NiAu2Zn2 (C2/m)
functional: r2SCAN meta-GGA
remark: metallic, and in good metals electrons carry most of the heat
Pugh's ductility index (B/G): 5.19
speed of longitudinal sound waves: 3.72 km/s
transverse speed of sound: 1.46 km/s
average speed of sound: 1.65 km/s
T_Debye: 201 K
amorphous limit of the lattice thermal conductivity: 0.62 W m⁻¹ K⁻¹